Simulation summary

gaseous GeH2(NH2)⁺ (singlet, cation of: amidodihydridogermanium) was studied in ωB97X-D3(BJ), where its energy of zero-point vibrations equals 1.147 eV, its smallest harmonic wavenumber equals 532 cm-1 and its highest harmonic frequency equals 3673 cm-1. Within rev-vdW-DF2//r²SCAN+rVV10, the reaction O-H* + Ru(cymene)(chd) → O-Ru(chd)(cymene·H)* (Ru(cymene)(chd) = (1,3-cyclohexadiene)(p-cymene)ruthenium) at a full inhibitor layer of acetic acid (bound by AcOH + OH* → C2H3O2* + H2O; 3.4 per nm²) on amorphous SiO2 surface bearing 4.1 OH groups per nm² (1.45 nm² periodic slab model) (remark: not checked against measurements; one patch of a glass that a learned potential made; the slab has a lower form) is found to have a ΔE_rxn (separated reactants → adsorbed products) of 1.35 eV. The etch step (*N)2(*NH)Si(OH) + HF(g) + HF(g) → (*N)2SiF(OH)···*NH2 + HF(g) (HF adding across the Si-N back bond (to *NH), with a second HF as the proton's relay) on β-phase Si3N4 (0001) surface functionalized with OH at 6.0 groups/nm² and NH at 6.0 groups/nm² (lateral cell size: 1.50 nm²) was studied in r²SCAN+rVV10 (remark: not checked against measurements; the surface is metastable, as it has a lower form), where its ΔE_ads of the co-adsorbed reactant pair (negative if favorable) equals -1.28 eV, its ΔE_rxn with reactants and products at infinite separation equals 0.35 eV, its reaction energy from separated reactants to separated products at the most favorable site found equals 0.27 eV, its ΔE (separated reactants → adsorbed products) equals -0.36 eV and its desorption energy E_des of the volatile product equals 0.71 eV. Within LDA, vacancy-compensated Ba-doped Pca2₁ HfO2, Ba on 3.12% of cation sites and vacancies on 1.56% of O sites ((001) thin film, +2% epitaxial strain, one Hf31BaO63 SQS supercell, lowest unconstrained path found for ferroelectric switching of 32 f.u.) (remark: not checked against measurements; the path passes a structure below both polar states; its saddle is one of uniform reversal) is found to have a polarization reversal barrier of 27.7 meV per formula unit. An O atom (neighbours Ga at 1.83 Å (which has 4 O), Ga at 1.88 Å (4 O), Zn at 2.02 Å (4 O)) in amorphous In-Ga-Zn oxide (In:Ga:Zn = 1:3:2) (defect-free, quenched sample 5) was studied in r2SCAN (remark: not checked against measurements; a learned potential made the glass), where its initial-state O 1s binding energy relative to the average for oxygen in the defect-free film equals -0.26 eV. A Zn atom (bonded to 5 O at 1.91 to 2.50 Å) in a-InZnO (In:Zn = 1:1) (quenched sample no. 4, free of defects) was studied in HSE06 on r²SCAN geometries (remark: such values missed their lab check; a learned potential made the glass), where its C_Q(⁶⁷Zn) equals -25.3 MHz. A Sn substitutional on Ni in NiSi (space group Pnma) was studied in RPBE on r²SCAN geometries (remark: not checked against measurements), where its solution energy of Sn relative to bulk Sn and bulk Ni equals 4.19 eV. the gas-phase dissociative electron attachment e⁻ + WOS2 → WS2 + O⁻ was studied in B2GP-PLYP-D3(BJ)//ωB97X-D3(BJ) (remark: not checked against measurements; a ground state's spin is unsure), where its thermodynamic threshold (T = 0 K) equals 5.41 eV.